First-principles data

Ba2Pd2Ge [Fdd2]
functional: DFT-r2SCAN
modulus of rigidity (G): 17.8 GPa
Young modulus: 47.6 GPa
Poisson's ratio: 0.34
crystallographic density D_x: 7.08 g cm⁻³
bulk modulus: 46.9 GPa
elastic anisotropy index Aᵁ: 0.52

Hf₄CN [Imma]
functional: DFT-r2SCAN
Drude plasma frequency: 3.04 eV
r.m.s. Fermi speed: 2.94 ×10⁵ m/s
interconnect figure of merit ρλ: 17.2 ×10⁻¹⁶ Ω m²
smallest principal plasma frequency: 2.97 eV
max. plasma freq.: 3.16 eV
ρλ product along the best axis: 16.1 ×10⁻¹⁶ Ω m²